Calculated properties

* β-Si$_{3}$N$_{4}$(0001) with surface group densities of 6.0 nm⁻² for NH$_{2}$ and 6.0 nm⁻² for NH, etch step (*N)2(*NH)Si(SH) + HF(g) + H2O(g) → (*N)2(*NH)SiF + H2O(g) + H2S(g) (HF replacing SH, with H2O as the proton's relay), A$_{cell}$ = 1.50 nm²: HSE06-D3(BJ)//r²SCAN+rVV10 (remark: r2SCAN+rVV10 missed its lab check on barriers; a barrierless path may exist; a higher saddle may lie on the way) activation barrier relative to the adsorbed reactants 2.09 eV
* a-SiO$_{2}$ at a surface coverage of 4.1 OH/nm², reaction O-H* + O-As(NMe2)2* → (O)2As(NMe2)* + HNMe2 (later ligand exchange; following O-H* + As(NMe2)3 → O-As(NMe2)2* + HNMe2; the grafted As is bonded to one O of the surface), A$_{cell}$ = 1.45 nm²: HSE06-D3(BJ)//r²SCAN+rVV10 with a ωB97M-V cluster correction (remark: r2SCAN+rVV10 missed its lab check on barriers; a lower path may exist; one patch of a glass that a learned potential made; the saddle covers only part of the step) reaction barrier 1.00 eV, backward activation energy from the adsorbed product complex 0.74 eV
* (111)-oriented germanium in which every top surface atom carries one H atom, etch step (*Ge)SiH2(OH) + HF(g) → *GeH + SiH2F(OH)(g) (HF breaking the last Si-Ge back bond), A$_{cell}$ = 1.25 nm²: HSE06-D3(BJ)//r²SCAN+rVV10 with a CCSD(T) cluster correction (remark: r2SCAN+rVV10 missed its lab check on barriers) activation barrier relative to the adsorbed reactants 1.80 eV, ΔE‡ measured from the separated reactants 1.44 eV, backward barrier from the surface-bound products 2.74 eV
* Si(111), with one H on each top Si atom, etch step (*Si)2SiI2 + HI(g) → (*Si)SiI3 + *SiH (HI breaking the Si-Si back bond; once the site has reacted with 1 HI), 1.15 nm² cell: HSE06-D3(BJ)//r²SCAN+rVV10 (remark: r2SCAN+rVV10 missed its lab check on barriers; a higher saddle may lie on the way; other bonds change too) activation barrier relative to the adsorbed reactants 1.86 eV, ΔE‡ measured from the separated reactants 1.50 eV, reverse activation energy from an intermediate 1.31 eV, overall activation energy (maximum energy increase from any state to any subsequent state) 1.86 eV